{"compound": "Ac5Mg2AlSi2N10", "space_group": "P21/m", "method": "r2SCAN+rVV10", "total magnetic moment per atom [Bohr magnetons per atom]": 0.00}
{"compound": "Sn4AlCu3Ir2Hf5", "space_group": "Cmc21, #36", "method": "HSE06 hybrid DFT", "theoretical E_gap [eV]": 0.00}
{"compound": "Li6Ca3MgP2N8", "space_group": "P1", "method": "r2SCAN meta-GGA", "formation energy [eV atom⁻¹]": -1.04}
{"compound": "Ir6LaPbNaB7N7Te12", "space_group": "P3, #143", "method": "r2SCAN+rVV10", "exfoliation energy per unit area [meV/Å^2]": 27.3}
{"compound": "Ni3Ca2", "space_group": "P-3m1, #164", "method": "r2SCAN+rVV10", "volume [Å^3/atom]": 21.9}
{"compound": "Ca6MgCu5PbP5", "space_group": "Amm2", "system": "no spin", "method": "r2SCANh", "theoretical E_gap [eV]": 0.63}
{"compound": "Lu9Ca2LiNa3CsO18", "space_group": "Cm, #8", "method": "r2SCAN meta-GGA", "density [g/cm^3]": 6.88, "energy relative to the most stable decomposition products [meV/atom]": 42, "crystal binding energy relative to isolated atoms [eV atom⁻¹]": 6.20}
{"compound": "CaSi2S5", "space_group": "Cmce", "system": "(001) surface", "method": "r2SCAN meta-GGA", "γ_surf [J m-2]": 0.13}
{"compound": "CsLa12Zn6Ge5AsO13", "space_group": "P2/m", "method": "r2SCAN meta-GGA", "density [g/cm^3]": 6.15, "energy relative to the most stable decomposition products [meV/atom]": 22, "crystal binding energy relative to isolated atoms [eV atom⁻¹]": 5.42}
{"compound": "SbO5As", "space_group": "P21/c, #14", "system": "(1 1 0)-oriented surface", "method": "HSE06, with the vacuum from r2SCAN+rVV10", "electron affinity χ of the lowest-energy surface calculated with HSE06 [eV]": 5.37}
{"compound": "Sc16PtSi15O56", "space_group": "R-3m, #166", "method": "r2SCAN meta-GGA", "density [g/cm^3]": 4.57, "energy relative to the most stable decomposition products [meV/atom]": 73, "crystal binding energy relative to isolated atoms [eV atom⁻¹]": 6.69}
{"compound": "Hg14CuAg8GdB8Se32", "space_group": "P-4, #81", "method": "r2SCAN+rVV10", "remark": "the magnetic order is undecided", "maximum magnetic moment on an individual atom [μB]": 7.00, "magnetization [T]": 0.05, "energy advantage of parallel spin alignment over the best alternative arrangement [meV per magnetic atom]": 0.0}
{"compound": "CuAgBaGeS4", "space_group": "I-4, #82", "method": "r2SCAN+rVV10", "density [g/cm^3]": 4.79, "energy relative to the most stable decomposition products [meV/atom]": 21, "crystal binding energy relative to isolated atoms [eV atom⁻¹]": 4.18}
{"compound": "Be3SiPS2Cl3", "space_group": "C222, #21", "method": "r2SCAN+rVV10", "volume [Å^3/atom]": 18.2}
{"compound": "MnTi3O6", "space_group": "I41/amd", "method": "r2SCAN meta-GGA", "remark": "the magnetic order is undecided", "total magnetic moment per atom [Bohr magnetons per atom]": 0.00}
{"compound": "boron monoselenide", "space_group": "C2/m, #12", "system": "(2 0 -1)-oriented surface", "method": "HSE06, as a correction to r2SCAN+rVV10", "HSE06 ionisation potential (IP) [eV]": 5.42, "electron affinity χ of the lowest-energy surface calculated with HSE06 [eV]": 2.55}